Compound; Symmetry; Functional; Mean distance from Al to its 5 nearest neighbours [Å]
Sr2Zn4AlGaGe2; Amm2; DFT (r2SCAN); 2.576